Calculated properties

Crystal; Space group; Case; Method; Remark; Result
N3 Ta4; No. 139; Ru dissolved, ordered structure, rich conditions bounded by elemental reservoirs or zero-cost vacancies, competing compounds excluded; r²SCAN; "not checked against measurements; this route is in doubt"; "activation energy for interstitial diffusion at equilibrium under Ta-rich conditions, referenced to the most stable site 7.04 eV; activation energy for interstitial diffusion at equilibrium under N-rich conditions, referenced to the most stable site 7.33 eV"
columbium; No. 229; Co dissolved; PBEsol on r²SCAN geometries; the same calculation in r2SCAN missed its lab check; Q_int (equilibrium, from the most stable site) 2.20 eV
cobalt disilicide; No. 225; Cu dissolved, Δμi ≤ 0 and vacancy E_f ≥ 0 as the only bounds on the rich limits, no limits from other compounds; RPBE on r²SCAN geometries; "not checked against measurements; a lower, disordered structure isn't counted; this route is in doubt"; "activation energy for interstitial diffusion at equilibrium under Co-rich conditions, referenced to the most stable site 2.64 eV; activation energy for interstitial diffusion at equilibrium under Si-rich conditions, referenced to the most stable site 3.34 eV"
titanium(III) nitride; No. 225; Ag dissolved, Δμi ≤ 0 and vacancy E_f ≥ 0 as the only bounds on the rich limits, no limits from other compounds; RPBE on r²SCAN geometries; not checked against measurements; "activation energy for interstitial diffusion at equilibrium under Ti-rich conditions, referenced to the most stable site 7.11 eV; activation energy for interstitial diffusion at equilibrium under N-rich conditions, referenced to the most stable site 8.87 eV"